Simulation summary

Compound & Symmetry & experiment & Functional & Result \\
\hline
InTaSe4 & Cmmm & - & PBE & near-Fermi-level density of states (DOS, window half-width ≈ 0.2 eV) 0.223 states/eV per atom \\
α-AlF3 & R-3c & band gap = 11.0 eV (approximate value) & PBE & theoretical band gap Eg 7.6 eV \\